Within revPBE, the (001) surface of HfNi4As2 (space group P42/mnm) (5.6 Å film) (remark: doubtful: it includes the strain energy of another functional's geometry) is found to have a specific surface energy of 1.52 J m-2.

Within PBE, the (1 1 0) surface of B2 ZnCu (8.4 Å thin film) is found to have a specific surface energy of 1.09 J m-2.

The (1 0 0) surface of orthorhombic ZnCd2S2Se (space group Imm2) (8.1 Å thin film) was studied in PBE+D3(BJ) (remark: doubtful: it includes the strain energy of another functional's geometry), where its specific surface energy equals 0.54 J m-2.

The (110) surface of Ga3P2As (space group Cmc21) (11.4 Å film) was studied in PBE, where its specific surface energy equals 0.59 J m-2.

The (0 1 0) surface of orthorhombic ZrPtSi2 (zirconium platinum silicide) (space group Pmn21) (11.6 Å thin film) was studied in PET-OMat-S (machine-learned potential), where its specific surface energy equals 1.65 J m-2.

The (111) surface of Mn (space group Fm-3m) (18.2 Å film) was studied in MACE-MPA-0 (machine-learned potential), where its specific surface energy equals 2.20 J m-2.

The (0 0 1) surface of tetragonal HfZr2N3 (hafnium zirconium nitride) (space group I4/mmm) (13.7 Å thin film) was studied in PBE, where its specific surface energy equals 1.50 J m-2.

The (11-20) surface of trigonal InAlN2 (indium aluminum nitride) (space group P3m1) (5.0 Å thin film) was studied in MACE-MPA-0 (machine-learned potential), where its specific surface energy equals 1.48 J m-2.

The (100) surface of alpha-cristobalite SiO2 (space group P41212) (10.2 Å film) was studied in LAK (remark: doubtful: it includes the strain energy of another functional's geometry), where its specific surface energy equals 2.18 J m-2. In experiments on SiO2 (amorphous), the mean surface energy is 0.259 J/m² (296 K, surface enthalpy, dried precipitated silica gel, heat of solution calorimetry).

Within PBE, the (11-20) surface of trigonal MnFeCo intermetallic (space group P3m1) (4.8 Å thin film) (remark: doubtful: it includes the strain energy of another functional's geometry) is found to have a specific surface energy of 3.02 J m-2.

The (1 1 0) surface of rocksalt calcium oxide (5.1 Å thin film) was studied in PBE, where its specific surface energy equals 1.62 J m-2. In the lab, CaO (Fm-3m) shows a mean surface energy of 1.31 J/m² (298 K, surface enthalpy).

Within MACE-MPA-0 (machine-learned potential), the (0001) surface of hexagonal hafnium (Hf) (space group P6/mmm) (13.1 Å thin film) is found to have a specific surface energy of 1.87 J m-2.

Within SevenNet-0 (machine-learned potential), the (100) surface of RuO2 (space group P42/mnm) (6.7 Å film) is found to have a specific surface energy of 1.43 J m-2.

Within PBE, the (100) surface of cotunnite-type CaH2 (space group Pnma) (14.8 Å film) is found to have a specific surface energy of 0.54 J m-2.

The (11-20) surface of LiCuClBr (space group P3m1) (9.7 Å film) was studied in WC (remark: doubtful: it includes the strain energy of another functional's geometry), where its specific surface energy equals 0.14 J m-2.

The (100) surface of FeYAsS (space group P4/nmm) (6.7 Å film) was studied in PBE, where its specific surface energy equals 0.48 J m-2.

The (11-20) surface of BaPbH6 (space group R-3m) (3.6 Å film) was studied in PET-OMat-S (machine-learned potential), where its specific surface energy equals 0.21 J m-2.

The (1 0 0) surface of epsilon-SnCu3 (space group Pmmn) (6.4 Å thin film) was studied in WC, where its specific surface energy equals 1.37 J m-2.

Within LDA, the (1 0 1) surface of tetragonal Na2Au intermetallic (space group I4/mcm) (8.7 Å thin film) is found to have a specific surface energy of 0.49 J m-2.

The (010) surface of Fe2Co2PtNi (space group Amm2) (7.3 Å film) was studied in r2SCAN (remark: doubtful: it includes the strain energy of another functional's geometry), where its specific surface energy equals 2.37 J m-2.

The (1 0 0) surface of rammelsbergite (nickel diarsenide) (11.8 Å thin film) was studied in PBEsol, where its specific surface energy equals 1.45 J m-2.

Within LDA, the (1 1 0) surface of CsCl-type RuHf (11.3 Å thin film) (remark: doubtful: it includes the strain energy of another functional's geometry) is found to have a specific surface energy of 2.66 J m-2.

Within PBEsol, the (0 1 0) surface of chalcostibite-type copper antimony diselenide (4.0 Å thin film) (remark: doubtful: it includes the strain energy of another functional's geometry) is found to have a specific surface energy of 0.35 J m-2.

The (1 1 0) surface of tetragonal TaVC2 (tantalum vanadium carbide) (space group P4/mmm) (8.6 Å thin film) was studied in r2SCAN (remark: doubtful: it includes the strain energy of another functional's geometry), where its specific surface energy equals 1.41 J m-2.